Simulation summary

Compound; Space group; System; Method; Result
GeSn2N4; Pm; -; DFT (PBEsol); "lattice constant a 8.458 Å; lattice constant b 3.306 Å; lattice constant c 8.484 Å; density 5.848 g/cm³; mean distance to the nearest neighbour 1.940 Å; β of the conventional cell 118.8 °"
Au5Pd; R32; -; DFT-LDA; density of states within about 0.2 eV of the Fermi level 0.315 states/eV per atom
bismuth scandium oxide; P3m1, no. 156; -; DFT-LDA; calculated smallest direct gap 1.367 eV
SrPd2Ga2; I4/mmm; -; MS2; volume 20.0 Å³/atom
Ga₂In₂PSb₃; R3m, no. 160; -; LAK; calculated band gap 0.00 eV
GaIn2SbAs2; I-4m2; -; DFT (PBE); bulk modulus 46 GPa
CdInGaSe4; I-4; -4.5% biaxial strain in the (110) plane, other dimensions held; DFT (PBE); calculated band gap 0.97 eV
BiAsSe2Te; -; sheet, on the lattice of BiSbSe2Te; GLLB-SC; calculated band gap 1.38 eV
MoAg; P4/mmm; -; DFT (PBEsol); lowest optical phonon at the zone centre (negative if imaginary) 129.5 cm⁻¹
rutile magnesium difluoride; -; +1% biaxial strain in the (001) plane; PET-MAD-S 1.6+D3(BJ) (machine-learned potential); "energy relative to the unstrained cell 1.363 meV/atom; mean in-plane stress, positive in tension 2.006 GPa"
Ti; Im-3m; -; revPBE; "density of states at the Fermi level 2.292 states/eV per atom; mean Fermi velocity 2.875 10⁵ m/s"
cubic perovskite strontium titanium trioxide; -; -2% biaxial strain in the (001) plane; rigid-ion Morse (force field); "energy relative to the unstrained cell 8.267 meV/atom; mean in-plane stress, positive in tension -5.672 GPa"